Computed values

Q: What does r2SCAN meta-GGA give for strontium scandate (space group Ama2) (+1% biaxial strain in the (010) plane)?
A: The maximum distance from Sr to its first-shell neighbors is 2.769 Å and the out-of-plane strain ε⊥ for the (010) orientation is -0.965 %.

Q: What does r2SCAN meta-GGA give for SrSn4Se5 (strontium tin selenide) (space group Immm)?
A: The maximum distance from Sr to its first-shell neighbors is 3.104 Å.

Task: estimate the r2SCAN meta-GGA result for SrAl4S7 (strontium aluminum sulfide) (space group C2/c) (+1% uniaxial strain along [010]).
Answer: maximum distance from Sr to its first-shell neighbors 3.390 Å and mean transverse normal strain -0.193 %